Calculations on gaseous SbHBr (name: bromohydridoantimony) with binary-encounter-Bethe (BEB) theory on Hartree-Fock orbitals with an ωB97M-V threshold (remark: not checked against measurements) yield a total electron-impact ionization cross section at 10 eV of 0.264 Å², a total electron-impact ionization cross section at 12 eV of 0.937 Å², a total electron-impact ionization cross section at 15 eV of 2.73 Å², a total electron-impact ionization cross section at 20 eV of 5.14 Å², a total electron-impact ionization cross section at 30 eV of 7.85 Å² and a total electron-impact ionization cross section at 50 eV of 9.31 Å².
Calculations on Si₃H₈(a) + F(a) → SiH₃SiH₂SiH₂(a) + HF(a) on tetragonal MoSi₂(112) (Si-terminated) with harmonic transition-state theory on optB88-vdW//rev-vdW-DF2 (remark: the same calculation in rev-vdW-DF2 missed its lab check on barriers) yield a log10 of the forward rate constant in s⁻¹ (200 °C, per site at unit coverages) of -8.9, a log10 of the forward rate constant in s⁻¹ (300 °C, per site at unit coverages) of -5.3, a log10 of the forward rate constant in s⁻¹ (400 °C, per site at unit coverages) of -2.7 and a log10 of the backward rate constant in s⁻¹ (300 °C, per site at unit coverages) of 2.4.
With transition-state theory on rev-vdW-DF2//r2SCAN+rVV10, we obtain for the reaction Ru(CO)3(tmm·H)* + H2 → RuH(CO)3* + tmm·H2 on amorphous Ta2O5 with 4.7 OH per nm², carrying the product of O-H* + Ru(tmm)(CO)3 → O-Ru(CO)3(tmm·H)* (1.27 nm² cell, gas at 10 Pa) (remark: not checked against measurements; one patch of a glass that a learned potential made; the slab has a lower form; with estimated vibrations) a log10 of the net rate per site in s⁻¹, ignoring competing reactions (150 °C) of -10.5, a log10 of the net rate per site in s⁻¹, ignoring competing reactions (250 °C) of -8.0, a log10 of the net rate per site in s⁻¹, ignoring competing reactions (350 °C) of -6.2 and a log10 of the net rate per site in s⁻¹, ignoring competing reactions (450 °C) of -5.0.
With r2SCAN+rVV10, we obtain for a t-ZrO₂ (100) slab in vacuum (P42/nmc, 8 cation layers) (indices in the a, b, c = 3.6, 3.6, 5.2 Å setting, adsorbate-free) (remark: this method missed its lab check; the film left that phase as it relaxed, and what it became depends on the search) a change from the bulk in the spacing between cation layers 1 and 2 (counted from the surface, mean of both faces) of -35.0 %, a change from the bulk in the spacing between cation layers 2 and 3 (counted from the surface, mean of both faces) of 37.7 %, a change from the bulk in the spacing between cation layers 3 and 4 (counted from the surface, mean of both faces) of -26.0 % and a change from the bulk in the spacing between cation layers 4 and 5 (counted from the surface, mean of both faces) of 30.9 %.
Calculations on solid Cu(S2CNMe2)2 (crystal of discrete molecules packed in C2/c, 4 f.u. in the primitive cell) with rev-vdW-DF2 yield a mean Cu-S bond length of 2.346 Å, a shortest intermolecular S-H contact of 2.70 Å, a shortest intermolecular S-C contact of 3.40 Å, a shortest intermolecular S-S contact of 3.60 Å and a shortest intermolecular Cu-S contact of 2.61 Å.
Calculations on interstitial H near the interface of Al2O3 on GaN(0001) (5.1 Å into the GaN from interface 2, the N face, (000-1), of GaN against Al2O3, bonded to 1 N at charge +1, bonded to 3 Ga at charge -1) with HISS (remark: one site in one model; the same calculation in HSE06 missed its lab check) yield a transition level above valence band of GaN (+1/-1) of 3.32 eV.
Calculations on the reaction C=C + HF → C(F)-CH of one molecule with one C=C bond in hydrogenated amorphous carbon (a-C:H) with 36% H (modelled as C96H54) (at one 1.34 Å bond picked for a low transition state, with the attacked C bonded to 3 C, and the double bond's other C to 1 H and 2 C at angles of 116° and 128° to the bond) with transition-state theory on r2SCAN+rVV10 (remark: not checked against measurements; the glass is a bond-switching model; no tunnelling or back reaction) yield a log10 of the prefactor in s⁻¹ (including the zero-point term, 25 °C) of 13.5, a log10 of the rate constant in s⁻¹ (once the molecule is beside the bond, 400 °C) of 6.1, a log10 of the rate per bond in s⁻¹ (in equilibrium with the gas at 1 bar, 400 °C) of 2.2, a log10 of the prefactor in s⁻¹ (including the zero-point term, 400 °C) of 13.0, a log10 of the rate constant in s⁻¹ (once the molecule is beside the bond, 900 °C) of 8.9 and a log10 of the rate per bond in s⁻¹ (in equilibrium with the gas at 1 bar, 900 °C) of 3.9.
With ωB97X-D3(BJ), we obtain for the transition state of the gas-phase ligand exchange MoH2Cp2 + Zn(C2H5)2 → MoH(C2H5)Cp2 + ZnH(C2H5) (along the singlet reaction coordinate) a Mo-H distance (breaking bond) of 1.73 Å, a Mo-H Mayer bond order (breaking bond) of 0.72, a Zn-C distance (breaking bond) of 2.05 Å, a Zn-C Mayer bond order (breaking bond) of 0.79, a Mo-C distance (forming bond) of 2.93 Å and a Mo-C Mayer bond order (forming bond) of 0.19.
With LDA, we obtain for (In, Ta) co-doped anatase TiO₂ (4 In_Ti + 4 Ta_Ti in 8 f.u.) (lowest-energy configuration found, relaxed to zero stress, space group P2/c, parent anatase axes with a ≤ b) (remark: the same calculation in r2SCAN+rVV10 missed its lab check) a soft-mode frequency along a of 215 cm-1, a soft-mode frequency along b of 215 cm-1, a soft-mode frequency along c of 275 cm-1, a soft-mode share of the ionic permittivity along a of 0.12, a soft-mode share of the ionic permittivity along b of 0.12 and a soft-mode share of the ionic permittivity along c of 0.11.
Calculations on a surface N atom (bonded to 3 Si; 1.2 Å below the surface's top heavy atom; one of 3 alike) of β-Si₃N₄(0001) (6.0 NH₂/nm², 6.0 NH/nm²) with r2SCAN on r2SCAN+rVV10 geometries yield a Bader charge of N (ground state) of -2.31 e and a Bader charge of N (with the core hole, counting its charge) of -1.72 e.
With RPBE//rev-vdW-DF2, we obtain for CNH on Si-terminated HfSi(210) (b < c < a setting) (remark: the same calculation in rev-vdW-DF2 missed its lab check) a formation energy (against CH4(g), NH3(g) and H2(g)) of 2.42 eV.
Calculations on a surface Ru atom (bonded to 9 Ru, and to S of the adsorbate; level with the adsorbate-free surface's top heavy atom) beside reacted thiophene (rearranged) on bare (0001)-oriented ruthenium surface (adsorption density 0.99 nm⁻²) with r2SCAN ΔSCF on r2SCAN+rVV10 geometries (remark: its lab check passed, but had no case like this; other products may be lower) yield a core-level Ru 3d5/2 binding energy (from the Fermi level, calibrated to one measured line) of 279.76 eV, a core-level Ru 3d5/2 binding-energy shift (relative to the substrate's own line) of -0.23 eV, an initial-state part of the Ru 3d5/2 shift (relative to the substrate's own line) of -0.23 eV and a final-state (screening) part of the Ru 3d5/2 shift (relative to the substrate's own line) of 0.00 eV.
With transition-state theory on optB88-vdW//r2SCAN+rVV10, we obtain for the reaction [C4H9S]* + Ru(EtCp)2 → EtCp* + [C4H9S]Ru(EtCp) (Ru(EtCp)2 = bis(ethylcyclopentadienyl)ruthenium) at a full inhibitor layer of butanethiol (bound by BuSH + OH* → C4H9S* + H2O; 2.7 per nm²) on amorphous TiO2 with 4.1 OH per nm² (1.46 nm² cell, gas at 10 Pa) (remark: not checked against measurements; from a constrained structure, not a true saddle; one patch of a glass that a learned potential made; the constraint may raise the top; the products lie above the transition state; the separated products may be too high; with estimated vibrations) a log10 of the net rate per site in s⁻¹, ignoring competing reactions (150 °C) of -14.8, a log10 of the net rate per site in s⁻¹, ignoring competing reactions (250 °C) of -11.2 and a log10 of the net rate per site in s⁻¹, ignoring competing reactions (350 °C) of -8.9.
Calculations on a Ga atom (bonded to 4 O; 3.22 Å from the defect) at interstitial H (charge +1; as a hydroxyl; nearest metals Zn at 2.5 Å, In at 2.6 Å, Ga at 2.9 Å, Zn at 2.9 Å and Zn at 3.1 Å) in amorphous InGaZnO4 (cooled at 3 K/ps) with HSE06 on r2SCAN geometries (remark: such values missed their lab check; a learned potential made the glass; includes a lasting rearrangement of the glass) yield a quadrupole coupling C_Q of ⁷¹Ga of -13.9 MHz.
Calculations on a C atom (bonded to 2 H, N and C; one of 2 alike) of gaseous bis(1-dimethylamino-2-methyl-2-propoxo)tin (Sn(dmamp)2) (single molecule in vacuum) with PBEsol ΔSCF on r2SCAN+rVV10 geometries yield a core-level C 1s binding energy (from the vacuum level, calibrated to one measured line) of 290.75 eV and a core-level C 1s binding-energy shift (relative to C bonded to 4 H in gaseous CH4) of -0.09 eV.
Calculations on Al on Si's site in α-quartz SiO2 (P3221) (charge 0, spin 1/2, about C1 symmetry, nucleus: O with 1 Si at 1.60 Å and 1 Al at 1.71 Å, 2.67 Å from the atom with the most spin) with r2SCAN on HSE06 geometries (remark: HSE06, which gave the structure, may spread the hole too far; in a test radical the isotropic part was over 25% off the all-electron value) yield an isotropic ¹⁷O hyperfine coupling a of -22.9 MHz and an axial ¹⁷O hyperfine coupling b (A∥ = a + 2b) of -26.9 MHz.
Calculations on an In atom (bonded to 5 O; 3.92 Å from the defect) at an O vacancy (charge 0; the missing O was bonded to 2 In and 2 Ga; nearest metals Ga at 1.8 Å, In at 1.9 Å, Ga at 2.2 Å, In at 2.7 Å and Ga at 3.3 Å) in amorphous In-Ga oxide (In:Ga = 3:1) with r2SCAN (remark: such values missed their lab check, which had only other elements; a learned potential made the glass; it may ionize in a larger cell) yield a quadrupole coupling C_Q of ¹¹⁵In of -205 MHz and a field-gradient asymmetry η of 0.89.
Calculations on the reaction O-H* + HfCp2Me2 → O-Hf(C5H5)Me2* + CpH (HfCp2Me2 = bis(cyclopentadienyl)dimethylhafnium) at a full inhibitor layer of aniline (bound by aniline + OH* → C6H6N* + H2O; 4.2 per nm²) on amorphous HfO2 with 6.7 OH per nm² (1.19 nm² cell, gas at 10 Pa) with transition-state theory on ωB97M-V//r2SCAN+rVV10 (remark: not checked against measurements; from a constrained structure, not a true saddle; one patch of a glass that a learned potential made; with estimated vibrations) yield a log10 of the rate constant of the reaction from the adsorbed state in s⁻¹ (250 °C) of -44.8.
Calculations on an O atom (bonded to 3 Ga; 2.91 Å from the defect) at an O vacancy holding one H (charge +1; as H on metal; the missing O was bonded to 3 Ga; nearest metals Ga at 1.9 Å, Ga at 2.2 Å, Ga at 2.3 Å, Ga at 3.3 Å and Ga at 3.7 Å) in amorphous form of Ga₂O₃ with r2SCAN (remark: not checked against measurements; a learned potential made the glass; without the cell's charged background, about 0.2 eV higher per unit of positive charge; with the core hole its sign may differ) yield an initial-state O 1s binding-energy shift (relative to its element's mean in the defect-free film) of 0.36 eV and an initial-state O 1s binding-energy shift (relative to the same atom without the defect) of 0.11 eV.
With r2SCAN, we obtain for a free-standing (111) slab, 0.74 nm thick, of AlNi (#221) (9 atomic layers thick, Al-terminated top and bottom, top side covered with 7.1 ordered H adatoms per nm²) a height of H above the film's highest atom of 0.81 Å, a shortest distance from adsorbed H to Ni of 1.56 Å and a shortest distance from adsorbed H to Al of 1.87 Å.
With rev-vdW-DF2, we obtain for an ordered monolayer of the thiol C6H6S (R-SH → RS* + ½ H2, R = phenyl) on bare Ta(110) (3.72 molecules per nm², 2 per cell) (remark: this kind of calculation missed its lab check; a packing with broken molecules is lower, so the layer may not last) a monolayer thickness (from the uncoated surface's top atom to the molecules', not counting H) of 5.1 Å.
With ωB97X-D3(BJ), we obtain for the gas-phase ligand exchange SiH(CH3)3 + AlCl3 → SiHCl(CH3)2 + Al(CH3)Cl2 a reaction entropy at 298 K and 1 bar of 27.7 J/(mol K) and a zero-point contribution to the reaction enthalpy of -2.1 kJ/mol.
With ωB97M-V/SMD//B3LYP-D4, we obtain for the process H₂O₂ + GeH₃(GeH₃) → H₂O + GeH₂(OH)(GeH₃) in the aqueous phase (pure water as a continuum only, non-dissociated solutes at 1 mol/L) (remark: checked against only a few measurements) a Gibbs energy of reaction at 25 °C of -353.4 kJ/mol and an electronic energy of reaction of -370.2 kJ/mol.
With rev-vdW-DF2//r2SCAN+rVV10, we obtain for the reaction Al* + 3 F* + H(Me2amd)(g) → Al vacancy + AlF2(Me2amd)(g) + HF(g) (Me2amd = N,N'-dimethylacetamidinate) at a top Al atom (originally bonded to 4 F and 2 O) on AlOF in amorphous form (reconstructed surface, 1.39 nm² cell) (remark: r2SCAN+rVV10 missed its lab check on which materials etch; one site of one small amorphous model) an overall reaction energy per atom removed of 4.31 eV.
Calculations on the elementary step CH₂CHCHC* + * → CHCHCHC* + H* on tetragonal WSi₂(112) with Si termination with harmonic transition-state theory on optB88-vdW//rev-vdW-DF2 (remark: the same calculation in rev-vdW-DF2 missed its lab check on barriers) yield a log10 of the backward rate constant in s⁻¹ (300 °C, per site at unit coverages) of 3.3.
Calculations on an O atom (bonded to 1 In and 3 Zn; 2.73 Å from the defect) at an O vacancy holding two H (charge 0; as two H on metals; the missing O was bonded to 1 In and 3 Zn; nearest metals Zn at 2.0 Å, Zn at 2.1 Å, In at 2.4 Å, Zn at 2.6 Å and Zn at 2.6 Å) in amorphous In-Zn oxide (In:Zn = 1:5) with LAK on r2SCAN geometries (remark: such values missed their lab check; a learned potential made the glass) yield a quadrupole coupling C_Q of ¹⁷O of 2.09 MHz.
With r2SCAN, we obtain for TaN (P-6m2) (WC-type structure, under a constant hydrostatic pressure of 8 GPa, in tension along [2-1-10], other stresses relaxed, stress and strain counted from the hydrostatic state) a transverse strain (perpendicular to the load and to [0001], at 15% tensile strain) of -4.2 %, a transverse strain (perpendicular to the load and to [0001], at 17.5% tensile strain) of -4.9 %, a transverse strain (perpendicular to the load and to [0001], at 20% tensile strain) of -5.8 %, a transverse strain (perpendicular to the load and to [0001], at 22.5% tensile strain) of -6.9 %, a transverse strain (perpendicular to the load and to [0001], at 25% tensile strain) of -8.2 % and a transverse strain (perpendicular to the load and to [0001], at 26.2% tensile strain) of -8.8 %.
With r2SCAN+rVV10, we obtain for SiHMe3 adsorbed on bare Mo(110) (coverage 0.89 per nm², reacted: split into SiC3H9 (on Mo) and H (on Mo), 1 Si-H bond opened) (remark: this method missed its lab check; other products may be lower) a reactive adsorption energy from the gas (negative if exothermic) of -2.18 eV.
Calculations on an ordered monolayer of the phosphonic acid C12H24F3O3P (R-PO(OH)2 → RPO3H* + ½ H2, R = 12,12,12-trifluorododecyl) on bare (110)-oriented tungsten surface (surface density 4.72 molecules per nm², 1 in each cell) with r2SCAN+rVV10 on rev-vdW-DF2 geometries (remark: this kind of calculation missed its lab check; such changes were mostly too negative) yield a change in work function on coating of -1.75 eV.
With ωB97M-V//ωB97X-D3(BJ), we obtain for gaseous MoOF3⁻ (anion of: trifluorooxomolybdenum) a ground-state spin multiplicity of 3.
With LC-ωPBE-D3(BJ)/SMD//B3LYP-D4 with no outer waters, we obtain for the complexation equilibrium [Co(H₂O)₆]²⁺ + NCS⁻ ⇌ [Co(NCS)(H₂O)₅]⁺ + H₂O in water (ligand, in any protonation state: thiocyanate) (remark: the same calculation in ωB97M-V/SMD missed its lab check; the method's mean absolute error on like measurements is 8.8 log units) a log10 of the binding constant at 25 °C of 6.4.
Calculations on the gas-phase dissociative ionization e⁻ + Te(OH)(OiPr) → Te(OH)⁺ + OiPr + 2 e⁻ with B2GP-PLYP-D3(BJ)//ωB97X-D3(BJ) (remark: not checked against measurements) yield a thermochemical threshold energy at 0 K of 11.02 eV.